DFT results

r2SCAN+rVV10 gives LiCuSiS3 (Cc) a crystal density of 2.98 g/cc, an energy relative to competing phases of 4 meV per atom and an E_coh of 4.18 eV per atom. r2SCAN gives Nb4W5 (Im-3m) a crystal density of 14.29 g/cc, an energy relative to competing phases of 18 meV per atom, an E_coh of 7.33 eV per atom and a Fermi-level density of states of 0.53 per eV per atom. r2SCAN gives Cu2MgSiSe2S2 (C2) a magnetic moment of 0.0 μ_B/atom. r2SCAN predicts that Fe3Te4 (Fd-3m) has a formation enthalpy of 0.0 eV per atom. r2SCAN+rVV10 predicts that Pt2AgCd (R-3m) has a K0 of 179 GPa. r2SCAN+rVV10 predicts that NaCuSnTe2 (Pnma) has a calculated smallest direct gap of 0.96 eV. r2SCAN gives Tl2MgRh3O8 (P63/mmc) a calculated bandgap energy of 0.0 eV. HSE06 predicts that Ti3Sn7O20 (Cmmm) has a calculated bandgap energy of 3.7 eV.